Formula  Space group  Method  Remark  Result
CsSO3F  P21/c  HSE06  -  calculated band gap 7.60 eV
beta-HgO2  -  HSE06  -  calculated band gap 1.95 eV
N3NaSi2  Cmc2_1  r2SCAN+rVV10  -  bulk modulus 202 GPa
(101) AlInSe4Zn surface  I-4  r2SCAN+rVV10  may be polar  surface energy 0.59 J/m2
BaOTeZn  P6_3mc  r2SCAN  -  shear modulus 24 GPa; Young's modulus 61 GPa
AsCuLi2  P6_3/mmc  r2SCAN  -  plasma energy in r2SCAN 2.14 eV; phonon-limited resistivity at 77 K by Ziman's formula in r2SCAN 5.53 μΩ cm; Drude lifetime of the electrons at 300 K in r2SCAN 27.7 fs; rise of the phonon-limited resistivity with temperature at 300 K in r2SCAN 0.381 % per K; ratio of the highest to the lowest resistivity by direction in r2SCAN 3.43; phonon-limited resistivity at 300 K along the best direction in r2SCAN 29.55 μΩ cm
(02-21) Cr5S2Se6 surface  P-3m1  r2SCAN  -  surface energy 0.63 J/m2
AgAl3As2Se2  P-4m2  DD-RSH-CAM with spin-orbit coupling  -  calculated band gap 2.38 eV
SrNi2(PO4)2  P-1  r2SCAN+U  without scattering by spins  lattice thermal conductivity along a at 300 K by the Boltzmann equation in r2SCAN+U 2.85 W/(m K); lattice thermal conductivity along b at 300 K by the Boltzmann equation in r2SCAN+U 2.00 W/(m K); lattice thermal conductivity along c at 300 K by the Boltzmann equation in r2SCAN+U 2.11 W/(m K); lattice thermal conductivity in its best direction at 300 K by the Boltzmann equation in r2SCAN+U 2.95 W/(m K); mean lattice thermal conductivity with one isotope of each element at 300 K by the Boltzmann equation in r2SCAN+U 2.36 W/(m K)
(11-20) ClHOSr surface  P6_3mc  r2SCAN+rVV10  -  surface energy 0.61 J/m2
Cu2SiTe2Se  Cc  r2SCAN+rVV10  -  bulk modulus 65 GPa
Pd7Se2  P2_1/c  r2SCAN+rVV10  -  width of the hyperbolic range of photon energy 0.00 eV; chroma C* 3; lightness L* 76; redness a* 1; yellowness b* 3; least plasma energy over polarisations 2.27 eV
CdGeLi2S4  Pmn2_1  r2SCAN+rVV10  -  electrons' distance to the next band at their edge 0.57 eV; holes' least distance to the next band, among the states near their edge 0.02 eV; hole mass in the lightest direction 0.73 mₑ; hole mass in the heaviest direction 4.30 mₑ; distance from the holes' edge to the other spin's 0.00 eV; holes' distance to the next band at their edge 0.09 eV
OSc2Se2  C2/m  HSE06  -  calculated least direct gap 2.48 eV
Hg3S2Se  Fdd2  r2SCAN+rVV10  -  volume 26.7 Å³/atom
Sr3Ga2P4  C2/c  HSE06  -  calculated band gap 1.76 eV